First-principles data

r2SCAN+rVV10 run on trigonal Ag33Rb4 in P-3, #147 finished: weighted surface energy of the Wulff shape = 0.29 J/m2, percentage of total facet area from the dominant form in the equilibrium morphology = 77 %, flatness of the Wulff construction = 5.86, elongation of the Wulff shape = 1, Wulff crystal sphericity = 0.57, energy of formation for a particle 5 nanometres in size = 0.122 eV per atom